Calculated properties

CH3PCl3 (P1, triclinic) by r2SCAN+D4 => E_compound − E_competing phases 7 meV per atom